Simulation summary

Ti4Mg3 (space group P6/mmm)
functional: EAM (force field)
elastic modulus C11: 147.9 GPa
elastic modulus C12: 81.25 GPa
elastic modulus C13: 66.19 GPa
elastic modulus C33: 183.8 GPa
elastic modulus C44: -28.83 GPa

HfRu2B2 (space group I4/mmm)
functional: r2SCAN
remark: without LO-TO splitting
highest-frequency Γ mode without LO–TO splitting: 501 1/cm

cubic TiNbCr4 (space group F-43m)
functional: LDA
ΔE_f: -0.09 eV/atom

full-Heusler HfPd2In
functional: r2SCAN+SOC
D(E) averaged from about 0.2 eV below to about 0.2 eV above E_F: 0.548 states/eV per atom

orthorhombic aluminum monoxide (AlO) (space group Imm2)
functional: HSE06
computed band gap E_g: 3.10 eV

trigonal Ga3AlP2Sb2 (space group P3m1), ε = +2% along [11-20], all other strain components zero
functional: LDA
D(E) averaged from about 0.2 eV below to about 0.2 eV above E_F: 0.049 states/eV per atom

orthorhombic GaAl5P6 (space group C222)
functional: r2SCAN
V/N: 20.5 Å³/atom

hexagonal Ti2RuAgAl2 (space group P-6m2)
functional: PBEsol
wavenumber of the lowest-lying optical phonon at the Brillouin zone centre (negative if imaginary): 38.91 1/cm

rock-salt strontium oxide, shear strain of +1.2% between the [001] and [110] directions
functional: PBEsol
wavenumber of the lowest-lying optical phonon at the Brillouin zone centre (negative if imaginary): 205.4 1/cm

monoclinic LiSeO3F (space group C2/m), at the lattice parameters of LiSO3F
functional: PBEsol0
computed direct gap E_g,dir: 6.610 eV

trigonal LaAl2Si2 (space group P-3m1)
functional: vdW-DF-cx
D(E) averaged from about 0.2 eV below to about 0.2 eV above E_F: 0.387 states/eV per atom

monoclinic zirconium titanate (ZrTiO4) (space group C2)
functional: r2SCAN
shortest O–X distance (X in the first shell): 1.869 Å
longest center-to-vertex distance in the O coordination polyhedron: 2.171 Å

Cd2HgSeTe2 (space group P3m1)
functional: Stillinger-Weber (force field)
elastic modulus C44: 18.31 GPa
Poisson's ratio (Hill): 0.307
speed of sound (longitudinal, polycrystalline): 3.317 km/s
polycrystalline shear wave velocity: 1.752 km/s
Debye temperature derived from elastic moduli: 184.1 K

orthorhombic MgNiO2 (space group Pmmm), ε = -4.5% along [001], all other strain components zero
functional: DD-RSH-CAM
computed band gap E_g: 5.68 eV

BiTeSe (space group C2/m)
functional: PET-OMAD-S (machine-learned potential)
wavenumber of the lowest-lying optical phonon at the Brillouin zone centre (negative if imaginary): 41.05 1/cm

rhombohedral MgIn2TiO6 (space group R3)
functional: MACE-MPA-0 (machine-learned potential)
wavenumber of the lowest-lying optical phonon at the Brillouin zone centre (negative if imaginary): 123.4 1/cm